Calculated properties

Task: estimate the r²SCAN result for MgY3O in Pm-3m.
Answer: density of states within about 0.2 eV of the Fermi energy 0.452 states/eV per atom, polarization-averaged intraband plasma energy 2.988 eV and directionally averaged resistivity–mean free path product 23.69 10⁻¹⁶ Ω m²

Task: estimate the HSE06 result for Zr3RhIn3Ge2 in P-62m.
Answer: density of states within about 0.2 eV of the Fermi energy 0.583 states/eV per atom

Q: What does HSE06 give for SbGa3N3As in P3m1?
A: The density of states within about 0.2 eV of the Fermi energy is 0.186 states/eV per atom.

Task: estimate the optB88-vdW result for La2Si3 in Imm2.
Answer: density of states within about 0.2 eV of the Fermi energy 0.393 states/eV per atom

Task: estimate the PBEsol result for MgIn3O in Pm-3m.
Answer: density of states within about 0.2 eV of the Fermi energy 0.451 states/eV per atom, elastic modulus C11 44.93 GPa, elastic modulus C12 54.67 GPa and elastic modulus C44 -6.99 GPa

Q: What does vdW-DF-cx give for Zr2PtAl3 in P3m1 (at the lattice parameters of Ti2PtAl3)?
A: The density of states within about 0.2 eV of the Fermi energy is 0.763 states/eV per atom.

Task: estimate the PBEsol result for AgF in P6_3/mmc ((0001)-plane biaxial strain: +1.2%).
Answer: density of states within about 0.2 eV of the Fermi energy 0.368 states/eV per atom, ⟨v_F⟩ 1.353 10⁵ m/s, energy difference ΔE with respect to the unstrained lattice 0.722 meV per atom and mean in-plane stress σ_∥ (positive = tensile) 0.655 GPa

Q: What does LAK give for TiOsTl2 in F-43m?
A: The density of states within about 0.2 eV of the Fermi energy is 0.807 states/eV per atom and the ⟨v_F⟩ is 3.227 10⁵ m/s.

Task: estimate the AM05 result for Cd4SnS5 in I4/mmm (under an applied pressure of 1 GPa).
Answer: density of states within about 0.2 eV of the Fermi energy 0.114 states/eV per atom

Task: estimate the HSE12s+SOC result for Hf2TaCN2 in I4mm.
Answer: density of states within about 0.2 eV of the Fermi energy 0.233 states/eV per atom

Task: estimate the TM result for BaTiAs2 in P6_3/mmc (ε_biax = +3.6% in the (0001) plane, all other strains zero).
Answer: density of states within about 0.2 eV of the Fermi energy 0.303 states/eV per atom, energy difference ΔE with respect to the unstrained lattice 24.02 meV per atom and mean in-plane stress σ_∥ (positive = tensile) 4.325 GPa

Task: estimate the rVV10 result for ScIr2Ga4 in R-3m.
Answer: density of states within about 0.2 eV of the Fermi energy 0.533 states/eV per atom

Q: What does LDA give for VMnGa in I4mm (-0.75% strain applied along the [001] axis)?
A: The density of states within about 0.2 eV of the Fermi energy is 1.028 states/eV per atom, the ⟨v_F⟩ is 2.134 10⁵ m/s, the energy difference ΔE with respect to the unstrained lattice is 0.526 meV per atom and the σ_uniaxial (tensile > 0) is -1.593 GPa.

Task: estimate the HSE12s result for Si5C3 in R3m.
Answer: density of states within about 0.2 eV of the Fermi energy 0.143 states/eV per atom

Q: What does LDA give for HfZrCo2Zn in Imm2?
A: The density of states within about 0.2 eV of the Fermi energy is 0.889 states/eV per atom.

Q: What does HSE06 give for Zr2NbC in P-6m2?
A: The density of states within about 0.2 eV of the Fermi energy is 0.780 states/eV per atom.

Task: estimate the r²SCAN+rVV10 result for Ta2CoNi3 in R-3m.
Answer: density of states within about 0.2 eV of the Fermi energy 1.143 states/eV per atom

Task: estimate the HSE06 result for MoIrGe in F-43m.
Answer: density of states within about 0.2 eV of the Fermi energy 0.700 states/eV per atom, ⟨v_F⟩ 4.028 10⁵ m/s, Voigt–Reuss–Hill shear modulus 67.51 GPa, Hill-averaged Young's modulus 184.5 GPa, elastic modulus C11 301.0 GPa and elastic modulus C12 195.5 GPa

Task: estimate the PBEsol result for ScIr2Pb in Fm-3m.
Answer: density of states within about 0.2 eV of the Fermi energy 0.962 states/eV per atom, ⟨v_F⟩ 2.562 10⁵ m/s, spin polarisation in the vicinity of the Fermi level -6.26 % and largest single-site spin moment (m_max) 0.338 μ_B

Q: What does LDA give for FeCr2S4 in C2/m (ε_biax = -2.4% in the (001) plane, all other strains zero)?
A: The density of states within about 0.2 eV of the Fermi energy is 0.659 states/eV per atom.

Task: estimate the AM05+SOC result for Ti4In3 in P6/mmm.
Answer: density of states within about 0.2 eV of the Fermi energy 0.565 states/eV per atom

When unstrained Fe0.5Ni0.5 (alloy, Fm-3m) is measured, the ordered moment is 2.54 μB (single crystal, for Fe, 300 K, disordered, neutron scattering).
Q: What does HSE06 give for L10 NiFe (uniaxial [100] strain of +3%, laterally clamped)?
A: The density of states within about 0.2 eV of the Fermi energy is 0.276 states/eV per atom, the spin polarisation in the vicinity of the Fermi level is -20.34 %, the largest single-site spin moment (m_max) is 3.443 μ_B and the σ_uniaxial (tensile > 0) is 8.458 GPa.

Task: estimate the r²SCAN result for Au5Ag in Cmmm (+0.5% strain applied along the [010] axis).
Answer: density of states within about 0.2 eV of the Fermi energy 0.266 states/eV per atom, energy difference ΔE with respect to the unstrained lattice 0.044 meV per atom and σ_uniaxial (tensile > 0) 0.250 GPa

Task: estimate the rVV10 result for HfZrS2Te2 in P-3m1.
Answer: density of states within about 0.2 eV of the Fermi energy 0.345 states/eV per atom

Q: What does PBEsol+D3+SOC give for Ba2Sn in I4/mmm?
A: The density of states within about 0.2 eV of the Fermi energy is 0.983 states/eV per atom and the ⟨v_F⟩ is 3.718 10⁵ m/s.

Q: What does vdW-DF give for Mg3Ca in Fm-3m?
A: The density of states within about 0.2 eV of the Fermi energy is 0.592 states/eV per atom and the ⟨v_F⟩ is 6.503 10⁵ m/s.

Task: estimate the SG4 result for Ca3AlN3 in P4/mmm (+2% uniaxial strain along [001]).
Answer: density of states within about 0.2 eV of the Fermi energy 0.400 states/eV per atom, energy difference ΔE with respect to the unstrained lattice 2.251 meV per atom and σ_uniaxial (tensile > 0) 2.257 GPa

Task: estimate the rev-vdW-DF2 result for YNi2Si2 in I4/mmm (+2% biaxial strain in the (110) plane).
Answer: density of states within about 0.2 eV of the Fermi energy 0.662 states/eV per atom, energy difference ΔE with respect to the unstrained lattice 8.274 meV per atom and mean in-plane stress σ_∥ (positive = tensile) 4.320 GPa

Q: What does HSE06 give for CaNiGeSi2 in I4mm?
A: The density of states within about 0.2 eV of the Fermi energy is 0.236 states/eV per atom.

Q: What does HSE06 give for La3Te2S in P-3m1 (under an applied pressure of 4 GPa)?
A: The density of states within about 0.2 eV of the Fermi energy is 0.495 states/eV per atom.

Q: What does LDA give for YNi4Si in Cmmm (on the lattice of YNi4Al)?
A: The density of states within about 0.2 eV of the Fermi energy is 0.626 states/eV per atom.

Task: estimate the r²SCAN-L result for Pd3CuZn2 in P4/mmm.
Answer: density of states within about 0.2 eV of the Fermi energy 0.287 states/eV per atom